DFT-LDA predicts that a 2D sheet of BiSb3SeSTe4 has an E_vac − E_CBM of 4.6 eV.
DFT (PBEsol) predicts that a (1 0 0)-oriented surface of Sr2HfRuO6 (space group I4/m) (5.6 Å thick film) has a total magnetic moment per atom of 0.2 μB per atom.